Simulation summary

Formula  Space group  Method  Calculated energy gap [eV]
rhombohedral Sn$_{2}$Cs$_{2}$O$_{3}$  R$\bar{3}$m  r2SCAN0  2.48